First-principles data

crystal, space group, case, experimental value, theory, remark, result
VSi2, "Fm-3m, No. 225", -, -, DFT-PBEsol, -, magnetic moment per atom 0.43 μB per atom
MoAg2, "Cmcm, No. 63", -, -, DFT-PBEsol, -, average volume per atom 16.2 Å3/atom
K5PdAgO2, "P4/mmm, No. 123", -, -, MACE-MPA-0 (machine-learned potential), -, B0 16 GPa
Hf4Pt3Pd, "Pm, No. 6", -, -, DFT-PBEsol, -, B0 185 GPa
Sr3ZnO4, "Pm-3m, No. 221", -, -, DFT-PBEsol, -, mass per unit volume 5.271 g/cc; mean nearest-neighbor separation 2.490 Å; a-axis lattice constant 4.981 Å; mean distance between the zinc site and the 6 closest atoms 2.490 Å
Ni2AgS4, Fd-3m, -, -, DFT-PBEsol, -, electronic density of states near the Fermi level (within about 0.4 eV) 0.603 states/eV per atom
ordered Zr0.5Ti1.5Si, "Fmm2, No. 42", -, -, DFT-HSE06, -, calculated VBM–CBM gap 0.00 eV
Pd2Cu7Sn3, "Imm2, No. 44", on the lattice of Ni2Cu7Sn3, -, DFT-r2SCAN, -, electronic density of states near the Fermi level (within about 0.4 eV) 0.289 states/eV per atom
Ca2CoAlO6, "C2/m, No. 12", -, -, DFT-r2SCAN, -, formation energy -2.47 eV atom⁻¹
Cu2Bi2O7, "C2/m, No. 12", -, -, SevenNet-0 (machine-learned potential), doubtful: it relaxed to a cell whose proportions differ from the given one's by over 8%, average volume per atom 16.3 Å3/atom
Ba2ScBiZr2O9, Cmmm, -, -, DFT (LDA), doubtful, orientationally averaged effective hole mass (harmonic average) 1.589 m_e
PdPtCu2O4, P2/m, -1% uniaxial strain along [001], -, DFT-r2SCAN, -, average volume per atom 11.1 Å3/atom
β-WSi2, -, +1% uniaxial strain along [0001], "unstrained WSi2 (C11b, I4/mmm): refractive index 3.369 (single crystal, at 400 nm, along c, reflectivity and ellipsometry)", DFT-HSE06, -, threshold energy for strong absorption (10 per micrometer) 1.499 eV; reflectivity at 589 nm 51.77 %; refractive index n (λ = 589 nm) 5.813; extinction coefficient at 589 nm 1.340; refractive index n (λ = 193 nm) 2.682; extinction coefficient at 193 nm 3.715
NiMoF6, "R-3, No. 148", +2.4% uniaxial strain along [0001], -, M06-SX, -, calculated direct band gap 2.941 eV; maximum local spin moment 1.831 μB
SnCd3Se4, Fmmm, -, -, DFT-r2SCAN, -, average volume per atom 24.0 Å3/atom
IBr3, "P-1, No. 2", at 2 GPa, -, r2SCAN+D3(BJ), -, average volume per atom 30.9 Å3/atom